Calculations on rhombohedral ordered InP0.2As0.4Sb0.4 in R3m, rhombohedral with DFT-LDA yield a computed band gap of 0.00 eV.

Calculations on a sheet of Hf2Sn2TeS3Se4 (-2% biaxial strain in its plane) with DFT (PBEsol) yield a computed band gap of 0.00 eV.